Computed values

1. rhombohedral La₂Ru₃Ir [R3̄m, #166]: r²SCAN interband imaginary permittivity ε″ at 0.5 eV 97, interband imaginary permittivity ε″ at 0.75 eV 75, interband imaginary permittivity ε″ at 1 eV 62, interband imaginary permittivity ε″ at 1.25 eV 74, interband imaginary permittivity ε″ at 1.5 eV 48, interband imaginary permittivity ε″ at 2 eV 29
2. tetragonal Ca₂PdPt₄Ga₃ [P4̄m2, #115]: r²SCAN interband imaginary permittivity ε″ at 3 eV 10, interband imaginary permittivity ε″ at 5 eV 6.1
3. SrIr2Ga3 [Cmcm]: r²SCAN interband imaginary permittivity ε″ at 0.5 eV 57, interband imaginary permittivity ε″ at 0.75 eV 58, interband imaginary permittivity ε″ at 1 eV 46, interband imaginary permittivity ε″ at 1.25 eV 29, interband imaginary permittivity ε″ at 1.5 eV 20, interband imaginary permittivity ε″ at 2 eV 11
4. tetragonal Ca₅CuGa₄ [P4/mmm, #123]: r²SCAN interband imaginary permittivity ε″ at 3 eV 7.5, interband imaginary permittivity ε″ at 5 eV 4.0
5. monoclinic Ca₈Cu₂In [C2/m, #12]: r²SCAN interband imaginary permittivity ε″ at 3 eV 3.6, interband imaginary permittivity ε″ at 5 eV 3.2
6. monoclinic Zn(NH₃)₂Cl [C2/c, #15]: r²SCAN+rVV10 interband imaginary permittivity ε″ at 3 eV 0.12, interband imaginary permittivity ε″ at 5 eV 1.1
7. orthorhombic Ba₃Ga₄Sn₄ [Immm, #71]: r²SCAN interband imaginary permittivity ε″ at 0.5 eV 44, interband imaginary permittivity ε″ at 0.75 eV 26, interband imaginary permittivity ε″ at 1 eV 19, interband imaginary permittivity ε″ at 1.25 eV 17, interband imaginary permittivity ε″ at 1.5 eV 18, interband imaginary permittivity ε″ at 2 eV 21
8. hexagonal Sc₄GeC₂S [P6̄m2, #187]: r²SCAN interband imaginary permittivity ε″ at 0.5 eV 0.00, interband imaginary permittivity ε″ at 0.75 eV 0.03, interband imaginary permittivity ε″ at 1 eV 1.1, interband imaginary permittivity ε″ at 1.25 eV 8.7, interband imaginary permittivity ε″ at 1.5 eV 16, interband imaginary permittivity ε″ at 2 eV 14
9. tetragonal HfNbRh₆ [P4/mmm, #123]: r²SCAN interband imaginary permittivity ε″ at 3 eV 30, interband imaginary permittivity ε″ at 5 eV 10
10. tetragonal Y₄CuSe₃ [I4/mmm, #139]: r²SCAN interband imaginary permittivity ε″ at 0.5 eV 38, interband imaginary permittivity ε″ at 0.75 eV 29, interband imaginary permittivity ε″ at 1 eV 14, interband imaginary permittivity ε″ at 1.25 eV 11, interband imaginary permittivity ε″ at 1.5 eV 9.8, interband imaginary permittivity ε″ at 2 eV 8.4
11. SrAu9Zn2 [I41/amd]: r²SCAN interband imaginary permittivity ε″ at 0.5 eV 162, interband imaginary permittivity ε″ at 0.75 eV 66, interband imaginary permittivity ε″ at 1 eV 42, interband imaginary permittivity ε″ at 1.25 eV 25, interband imaginary permittivity ε″ at 1.5 eV 16, interband imaginary permittivity ε″ at 2 eV 6.7
12. tetragonal HfCo₂B₂ [I4/mmm, #139]: r²SCAN interband imaginary permittivity ε″ at 3 eV 9.8, interband imaginary permittivity ε″ at 5 eV 9.6